| formula | symmetry | functional | bulk modulus [GPa] |
|---|---|---|---|
| Mg2SnSiN4 | Pc | PET-MAD-S 1.6 (machine-learned potential) | 148 |
| Ba₄Cl₃F₅ | Pm | DFT-PBEsol | 37 |
| MgSn2ZnO4 | P4/mmm | MACE-MPA-0 (machine-learned potential) | 101 |
| Al₂GaP₃ | Imm2 | DFT-PBE | 81 |